{"formula": "amorphous SiO2 surface with 4.1 OH groups per nm²", "case": "band of the Si-O stretch of O bonded to Hf and Si (the lower in wavenumber of 2 such; one mode per cell) at the reacting site after the step O-H* + O-Hf(OH)3* → (O)2Hf(OH)2* + H2O (earlier: HfCl4 binds at O-H and loses Cl as HCl, then H2O replaces the grafted group's Cl with OH, releasing HCl (three times)), 1.5 nm² supercell", "xc": "r²SCAN+rVV10", "remark": "one small patch, and a learned potential made the glass; the product may have lower forms", "mean length of the stretching bonds [Å]": 1.603, "Cartesian force constant between the bond's two atoms (along the bond) [eV/Å²]": 27.6, "share of the named motion in the band [%]": 72}
{"formula": "β-Si3N4(0001) with 6.0 NH2 and 6.0 NH per nm²", "case": "band of the Si-N stretch of NH2 bonded to Hf and Si (mixed with the motion of the slab's own bonds; symmetric Si-N stretch of N bonded to Hf and two Si; 5 modes per cell) at the reacting site after the step N-HfCl2(NH2)* + NH3 → N-HfCl(NH2)2* + HCl (earlier: HfCl4 binds at N-H and loses Cl as HCl, then NH3 replaces the grafted group's Cl with NH2, releasing HCl), 1.5 nm² cell", "xc": "rev-vdW-DF2", "remark": "the product may have lower forms", "mean length of the stretching bonds [Å]": 1.766}
{"formula": "amorphous InGaZnO4 surface with 6.9 OH groups per nm²", "case": "band of the Zn-O stretch of OH bonded to two Zn (one mode per cell) at the reacting site after the step O-AlCl2* + H2O → O-AlCl(OH)* + HCl (earlier: AlCl3 monomer binds at O-H and loses Cl as HCl), 1.2 nm² supercell", "xc": "DFT-PBEsol", "remark": "one small patch, and a learned potential made the glass; the product may have lower forms", "mean length of the stretching bonds [Å]": 2.015}